DFT results

- amorphous In-Ga-Zn oxide (In:Ga:Zn = 2:1:3), O atom (bonded to 2 In and 1 Zn; to 3 In and 1 Zn without the defect; 2.95 Å from the defect) at an O vacancy (charge +2; the missing O was bonded to 1 In and 2 Zn; nearest metals Zn at 2.2 Å, Zn at 2.3 Å, In at 2.4 Å, Zn at 3.1 Å and In at 3.1 Å): r2SCAN (remark: such values missed their lab check; a learned potential made the glass) ¹⁷O quadrupolar coupling constant C_Q 5.58 MHz, quadrupolar asymmetry 0.14